Calculations on Rh₃Ir₂Pt₃ (space group Immm, orthorhombic) with DFT-r2SCAN yield an interband ε2 (0.5 eV) of 216, an interband ε2 (0.75 eV) of 89, an interband ε2 (1 eV) of 59, an interband ε2 (1.25 eV) of 47, an interband ε2 (1.5 eV) of 39 and an interband ε2 (2 eV) of 28.
With DFT-r2SCAN, we obtain for Ti₃S₄ (space group P6₃/m, hexagonal) an interband ε2 (0.5 eV) of 38, an interband ε2 (0.75 eV) of 32, an interband ε2 (1 eV) of 33, an interband ε2 (1.25 eV) of 19, an interband ε2 (1.5 eV) of 9.9 and an interband ε2 (2 eV) of 8.9.
With DFT-r2SCAN, we obtain for PrRh₃C (space group Pm3̄m, cubic) an interband ε2 (0.5 eV) of 17, an interband ε2 (0.75 eV) of 23, an interband ε2 (1 eV) of 23, an interband ε2 (1.25 eV) of 21, an interband ε2 (1.5 eV) of 20 and an interband ε2 (2 eV) of 21.
Calculations on Ti₂MoMn₃ (space group P4/mmm, tetragonal) with DFT-r2SCAN yield an interband ε2 (0.5 eV) of 47, an interband ε2 (0.75 eV) of 33, an interband ε2 (1 eV) of 25, an interband ε2 (1.25 eV) of 30, an interband ε2 (1.5 eV) of 35 and an interband ε2 (2 eV) of 30.
Calculations on SmNiSb₂ (space group P4/nmm, tetragonal) with DFT-r2SCAN yield an interband ε2 (3 eV) of 10 and an interband ε2 (5 eV) of 9.1.
With DFT-r2SCAN, we obtain for La₃Ni₄Zn₄ (space group Immm, orthorhombic) an interband ε2 (3 eV) of 12 and an interband ε2 (5 eV) of 5.3.
Calculations on TiRh₂Cd (space group P4/mmm, tetragonal) with DFT-r2SCAN yield an interband ε2 (0.5 eV) of 45, an interband ε2 (0.75 eV) of 45, an interband ε2 (1 eV) of 38, an interband ε2 (1.25 eV) of 35, an interband ε2 (1.5 eV) of 34 and an interband ε2 (2 eV) of 23.
With DFT-r2SCAN, we obtain for Cu₅AuGe (space group Cmmm, orthorhombic) an interband ε2 (0.5 eV) of 57, an interband ε2 (0.75 eV) of 61, an interband ε2 (1 eV) of 36, an interband ε2 (1.25 eV) of 23, an interband ε2 (1.5 eV) of 19 and an interband ε2 (2 eV) of 13.
With DFT-r2SCAN, we obtain for CrNiAs (space group P6̄2m, hexagonal) an interband ε2 (0.5 eV) of 31, an interband ε2 (0.75 eV) of 30, an interband ε2 (1 eV) of 29, an interband ε2 (1.25 eV) of 25, an interband ε2 (1.5 eV) of 23 and an interband ε2 (2 eV) of 19.
Calculations on YbSiO₃ (space group Pm3̄m, cubic) with DFT-r2SCAN yield an interband ε2 (0.5 eV) of 0.54, an interband ε2 (0.75 eV) of 0.26, an interband ε2 (1 eV) of 0.19, an interband ε2 (1.25 eV) of 0.33, an interband ε2 (1.5 eV) of 0.88 and an interband ε2 (2 eV) of 0.97.
Calculations on HfZr9Al2 (space group P4/mmm) with DFT-r2SCAN yield an interband ε2 (0.5 eV) of 96, an interband ε2 (0.75 eV) of 72, an interband ε2 (1 eV) of 55, an interband ε2 (1.25 eV) of 43, an interband ε2 (1.5 eV) of 31 and an interband ε2 (2 eV) of 22.
Calculations on La2Rh2Au3 (space group C2/m) with DFT-r2SCAN yield an interband ε2 (3 eV) of 16 and an interband ε2 (5 eV) of 8.2.
With DFT-r2SCAN, we obtain for Sc₄GeSiN₂ (space group P6̄m2, hexagonal) an interband ε2 (0.5 eV) of 28, an interband ε2 (0.75 eV) of 28, an interband ε2 (1 eV) of 26, an interband ε2 (1.25 eV) of 27, an interband ε2 (1.5 eV) of 20 and an interband ε2 (2 eV) of 15.
Calculations on SrPtZn₂Al (space group Imm2, orthorhombic) with DFT-r2SCAN yield an interband ε2 (3 eV) of 5.4 and an interband ε2 (5 eV) of 4.7.
With DFT-r2SCAN, we obtain for ScCu₄Zn (space group F4̄3m, cubic) an interband ε2 (0.5 eV) of 61, an interband ε2 (0.75 eV) of 38, an interband ε2 (1 eV) of 36, an interband ε2 (1.25 eV) of 33, an interband ε2 (1.5 eV) of 40 and an interband ε2 (2 eV) of 20.
Calculations on TaAlGe (space group F222, orthorhombic) with DFT-r2SCAN yield an interband ε2 (3 eV) of 12 and an interband ε2 (5 eV) of 18.
Calculations on Au₂GeBi (space group Pmmn, orthorhombic) with DFT-r2SCAN yield an interband ε2 (0.5 eV) of 107, an interband ε2 (0.75 eV) of 61, an interband ε2 (1 eV) of 40, an interband ε2 (1.25 eV) of 29, an interband ε2 (1.5 eV) of 24 and an interband ε2 (2 eV) of 20.
Calculations on LaSc₂NiIr₂Sn₃ (space group Amm2, orthorhombic) with DFT-r2SCAN yield an interband ε2 (0.5 eV) of 51, an interband ε2 (0.75 eV) of 24, an interband ε2 (1 eV) of 25, an interband ε2 (1.25 eV) of 27, an interband ε2 (1.5 eV) of 28 and an interband ε2 (2 eV) of 20.
Calculations on NiP (space group Pbca, orthorhombic) with DFT-r2SCAN yield an interband ε2 (3 eV) of 16 and an interband ε2 (5 eV) of 9.8.
Calculations on ZrVP (space group Pnma, orthorhombic) with DFT-r2SCAN yield an interband ε2 (0.5 eV) of 68, an interband ε2 (0.75 eV) of 49, an interband ε2 (1 eV) of 39, an interband ε2 (1.25 eV) of 32, an interband ε2 (1.5 eV) of 26 and an interband ε2 (2 eV) of 22.
With DFT-r2SCAN, we obtain for Ce₂Mo₂C₃ (space group C2/m, monoclinic) an interband ε2 (0.5 eV) of 57, an interband ε2 (0.75 eV) of 45, an interband ε2 (1 eV) of 35, an interband ε2 (1.25 eV) of 28, an interband ε2 (1.5 eV) of 24 and an interband ε2 (2 eV) of 16.
With DFT-r2SCAN, we obtain for Pd₃Au₂Al₄ (space group C2/m, monoclinic) an interband ε2 (3 eV) of 11 and an interband ε2 (5 eV) of 7.0.
Calculations on AgGaSn (space group P4/nmm, tetragonal) with DFT-r2SCAN yield an interband ε2 (3 eV) of 9.0 and an interband ε2 (5 eV) of 2.6.
Calculations on HoRhIn₅ (space group P4/mmm, tetragonal) with DFT-r2SCAN yield an interband ε2 (0.5 eV) of 33, an interband ε2 (0.75 eV) of 32, an interband ε2 (1 eV) of 30, an interband ε2 (1.25 eV) of 25, an interband ε2 (1.5 eV) of 26 and an interband ε2 (2 eV) of 25.
Calculations on Nb₂Zn₃Al (space group R3̄m, rhombohedral) with DFT-r2SCAN yield an interband ε2 (0.5 eV) of 36, an interband ε2 (0.75 eV) of 32, an interband ε2 (1 eV) of 44, an interband ε2 (1.25 eV) of 30, an interband ε2 (1.5 eV) of 23 and an interband ε2 (2 eV) of 19.
With r²SCAN+rVV10, we obtain for Y₆Ge₂TeSe₃ (space group C2/m, monoclinic) an interband ε2 (3 eV) of 7.4 and an interband ε2 (5 eV) of 7.9.
Calculations on HfSb (space group P2₁3, cubic) with DFT-r2SCAN yield an interband ε2 (0.5 eV) of 22, an interband ε2 (0.75 eV) of 16, an interband ε2 (1 eV) of 15, an interband ε2 (1.25 eV) of 19, an interband ε2 (1.5 eV) of 18 and an interband ε2 (2 eV) of 18.
With DFT-r2SCAN, we obtain for YScNi₂ (space group P4/mmm, tetragonal) an interband ε2 (0.5 eV) of 18, an interband ε2 (0.75 eV) of 13, an interband ε2 (1 eV) of 17, an interband ε2 (1.25 eV) of 16, an interband ε2 (1.5 eV) of 12 and an interband ε2 (2 eV) of 8.8.
With DFT-r2SCAN, we obtain for MgTi₂Ir₃ (space group P4/mmm, tetragonal) an interband ε2 (0.5 eV) of 25, an interband ε2 (0.75 eV) of 29, an interband ε2 (1 eV) of 31, an interband ε2 (1.25 eV) of 24, an interband ε2 (1.5 eV) of 18 and an interband ε2 (2 eV) of 24.
Calculations on Ti₅NbPt₂ (space group P4̄m2, tetragonal) with DFT-r2SCAN yield an interband ε2 (0.5 eV) of 60, an interband ε2 (0.75 eV) of 58, an interband ε2 (1 eV) of 51, an interband ε2 (1.25 eV) of 54, an interband ε2 (1.5 eV) of 48 and an interband ε2 (2 eV) of 28.
Calculations on Sn (space group I4/m, tetragonal) with DFT-r2SCAN yield an interband ε2 (3 eV) of 7.4 and an interband ε2 (5 eV) of 2.5.
With DFT-r2SCAN, we obtain for Ba₂Ga₃Ge (space group Fmmm, orthorhombic) an interband ε2 (0.5 eV) of 35, an interband ε2 (0.75 eV) of 17, an interband ε2 (1 eV) of 11, an interband ε2 (1.25 eV) of 14, an interband ε2 (1.5 eV) of 19 and an interband ε2 (2 eV) of 16.